{"formula": "arsenic(II) sulfide", "sg": "P6_3/mmc", "case": "at 4.5 gigapascals", "xc": "HSE06+D3(BJ)", "remark": "doubtful: it includes the strain energy of another functional's geometry", "enthalpy with the C2/c phase taken as zero [meV/atom]": 383.9}
{"formula": "CrTi2NbN4", "sg": "C2/m", "xc": "BLYP", "net magnetization [μB/atom]": 0.12}
{"formula": "FeLa2LiO6", "sg": "R-3", "case": "ε = +1.5% along [0001], all other strain components zero", "xc": "PBEsol", "remark": "not the ground state", "net magnetization [μB/atom]": 0.30}
{"formula": "C2GaKO6", "sg": "R-3", "xc": "MN15", "computed smallest valence-to-conduction band gap at the same k-point [eV]": 8.999, "median energy of optical transitions [eV]": 17.38}
{"formula": "MnO8Pt3", "sg": "R-3m", "xc": "BEEF-vdW", "highest spin magnetic moment among all atomic sites [Bohr magnetons]": 2.912, "median energy of optical transitions [eV]": 4.055}
{"formula": "barium cuprate", "sg": "Cmmm", "xc": "HSE06", "atomic volume [Å³ per atom]": 15.2}
{"formula": "CoAu3Ni3", "sg": "Imm2", "xc": "EAM (force field)", "bulk modulus B [GPa]": 145}
{"formula": "Ba2FeNbO6", "sg": "Fm-3m", "xc": "HSE06", "remark": "not the ground state", "computed energy gap [eV]": 2.67}